DFT results

trigonal In2Al4P3As3 (P3m1), (0001) biaxial strain, ε_∥ = +2%, ε_⊥ = 0 by PET-OMAD-S (machine-learned potential) -> lowest optical-branch frequency at the BZ center (negative for an imaginary mode) 35.90 cm^-1
rhombohedral NiB4 (R-3m), (0001) biaxial strain, ε_∥ = +2%, ε_⊥ = 0 by HSE06 -> lowest optical-branch frequency at the BZ center (negative for an imaginary mode) 268.6 cm^-1
trigonal CdZn2Se3 (P3m1) by HISS -> lowest optical-branch frequency at the BZ center (negative for an imaginary mode) 41.02 cm^-1
TaPt5 (C2/m), +1.5% biaxial strain in the (001) plane by r2SCAN -> lowest optical-branch frequency at the BZ center (negative for an imaginary mode) 92.52 cm^-1
monoclinic CsAgF5 (C2/m) by r2SCAN -> lowest optical-branch frequency at the BZ center (negative for an imaginary mode) 52.90 cm^-1
Ba2CdWO6 (I4/m), at 4 GPa by PBEsol -> lowest optical-branch frequency at the BZ center (negative for an imaginary mode) 52.79 cm^-1
orthorhombic SnSi4C (Imm2), at 12 GPa by LDA -> lowest optical-branch frequency at the BZ center (negative for an imaginary mode) 75.21 cm^-1
orthorhombic W3S8O (Cmmm) by PBEsol -> lowest optical-branch frequency at the BZ center (negative for an imaginary mode) -458.5 cm^-1
hexagonal RhSb (P6_3/mmc) by HSE06 -> lowest optical-branch frequency at the BZ center (negative for an imaginary mode) 107.1 cm^-1
VCu3 (Fm-3m) by HSE06 -> lowest optical-branch frequency at the BZ center (negative for an imaginary mode) 176.3 cm^-1
BaLa2O2 (I4/mmm) by MACE-MPA-0 (machine-learned potential) -> lowest optical-branch frequency at the BZ center (negative for an imaginary mode) 38.70 cm^-1
rhombohedral CsRbSrTe2O8 (R3m) by PBEsol -> lowest optical-branch frequency at the BZ center (negative for an imaginary mode) -64.53 cm^-1, average high-frequency dielectric constant 3.131, n_avg (long-wavelength limit, mean over directions) 1.769, optical birefringence (extraordinary minus ordinary) -0.019